Within r²SCAN, BeLiO4V [I-4, no. 82] is found to have a volume of 11 Å³ per atom.